First-principles data

C₂H₄NO₂⁻ binding to [Pb(C₂H₄NO₂)(H₂O)₃]⁺ in water to give [Pb(C₂H₄NO₂)₂] with release of 3 H₂O, ligand, in any protonation state: glycinate by r2SCAN-D4/SMD//B3LYP-D4 with no outer waters (remark: the same calculation in ωB97M-V/SMD missed its lab check; the method's mean absolute error on like measurements is 10.1 log units) → log stability constant (log₁₀ K) at 25 °C 10.1
(101) surface of α-cristobalite SiO₂ with 4.9 Q³ silanols/nm², band of the bend of OH bonded to Hf and O (the higher in wavenumber of 2 such; one mode per cell) at the reacting site after the step O-HfCl3* + H2O2 → O-HfCl2(OOH)* + HCl (earlier: HfCl4 binds at O-H and loses Cl as HCl), 1.6 nm² cell by r2SCAN+rVV10 (remark: such values missed their lab check in r2SCAN+rVV10; the product may have lower forms) → ν̃_harm 1276 cm⁻¹, ν̃_harm with H replaced by ²H 943 cm⁻¹